Computed values

r²SCAN+rVV10 predicts that an m-Hf$_{0.5}$Zr$_{0.5}$O$_2$ (110) slab in vacuum (P21/c, 8 cation layers) (alternating Hf and Zr planes, 1 NH$_3$ adsorbed per 38 Å² cell on each surface) (remark: not checked against measurements; sensitive to the arrangement of H) has an effective coordination number in cation layer 7 (counted from the face with the higher vacuum level) of 6.6 and an effective coordination number in cation layer 8 (counted from the face with the higher vacuum level) of 5.8.